crystal & symmetry & case & method & remark & specific surface energy [J/m²] \\
\hline
intermetallic BaRhCu$_2$ & R-3m & (11-20) slab, thickness t = 4.3 Å & r²SCAN & - & 1.1 \\
KBiTe2 & R-3m & (10-10) surface, 7.8 Å film & HSE & doubtful: it includes the strain energy of another functional's geometry & 0.3 \\
Sc4Pd2AuIn & R-3m & (11-20) surface, 11.8 Å film & HSE & doubtful: it includes the strain energy of another functional's geometry & 1.2 \\
intermetallic SrLa$_2$Cu$_6$ & P6/mmm & (10-10) slab, thickness t = 19.1 Å & GGA-PBEsol & - & 1.3 \\
Cd$_5$S$_3$SeTe & Imm2 & (1 0 0) slab, thickness t = 4.3 Å & r²SCAN & - & 0.3 \\
perovskite YScO$_3$ & - & (0 0 1) slab, thickness t = 5.4 Å & r²SCAN & - & 1.5 \\
intermetallic Y$_2$Pt$_2$Bi & P4/mbm & (1 0 0) slab, thickness t = 11.8 Å & HSE & doubtful: it includes the strain energy of another functional's geometry & 1.2 \\
TlMnSbI$_6$ & P312 & (11-20) slab, thickness t = 7.5 Å & GGA-PBEsol & - & 0.1 \\
lanthanum platinum gold silicide (LaPtAuSi$_2$) & P4/nmm & (1 0 0) slab, thickness t = 6.5 Å & SCAN+rVV10 & doubtful: it includes the strain energy of another functional's geometry & 1.6 \\
Fe5As & Cmmm & (010) surface, 11.8 Å film & BEEF-vdW & doubtful: it includes the strain energy of another functional's geometry & 2.7 \\
hafnium zirconium niobium nitride (HfZrNb$_2$N$_4$) & P3m1 & (11-20) slab, thickness t = 6.1 Å & PET-MAD-S 1.6 (machine-learned potential) & - & 2.7 \\
intermetallic Ca$_2$RuZn$_6$ & P-3m1 & (0001) slab, thickness t = 17.4 Å & SG4 & doubtful: it includes the strain energy of another functional's geometry & 1.0 \\
RbSrCl3 & Pnma & (001) surface, 11.4 Å film & PET-MAD-S 1.6 (machine-learned potential) & - & 0.3 \\
sodium calcium bismuth hydride (NaCa$_3$Bi$_2$H) & Immm & (1 0 0) slab, thickness t = 11.5 Å & TM & doubtful: it includes the strain energy of another functional's geometry & 1.0 \\
lanthanum manganese iron silicide (LaMnFeSi$_2$) & I-4m2 & (1 0 0) slab, thickness t = 7.9 Å & GGA-PBEsol & - & 1.9 \\
intermetallic CaMgAu$_2$ & R-3m & (11-20) slab, thickness t = 4.7 Å & r2SCAN+SOC & doubtful: it includes the strain energy of another functional's geometry & 0.9 \\
Li$_2$SrAsH & Cmcm & (1 0 0) slab, thickness t = 4.2 Å & SG4 & - & 0.7 \\
Ir2Rh & I4/mmm & (101) surface, 10.5 Å film & GGA-PBEsol & - & 3.0 \\
In$_2$TeS & Pmn2$_1$ & (1 1 0) slab, thickness t = 6.3 Å & AM05 & doubtful: it includes the strain energy of another functional's geometry & 0.1 \\
intermetallic In$_5$Sn$_2$Bi$_4$ & P2/m & (0 0 1) slab, thickness t = 11.0 Å & WC & doubtful: it includes the strain energy of another functional's geometry & 0.4 \\
Zn$_5$S$_3$Se$_2$ & Imm2 & (0 1 0) slab, thickness t = 9.7 Å & Stillinger-Weber (force field) & - & 1.1 \\
intermetallic Ti$_3$Mo$_3$Al$_2$ & R32 & (10-10) slab, thickness t = 6.1 Å & r²SCAN & - & 2.4 \\
SrNiGeN & P4/nmm & (1 0 0) slab, thickness t = 3.8 Å & PET-OMat-S (machine-learned potential) & - & 0.9 \\
intermetallic Ti$_4$IrCo & P4/mmm & (1 0 1) slab, thickness t = 11.5 Å & r2SCAN+rVV10 & doubtful: it includes the strain energy of another functional's geometry & 2.8 \\